Q: What does SevenNet-0 (machine-learned potential) give for cubic SrPbGe2O6 (Fm-3m) (+1.5% uniaxial deformation along [111])?
A: The strain energy is 2.294 meV per atom and the stress along the uniaxial loading direction (positive for tension) is 4.173 GPa.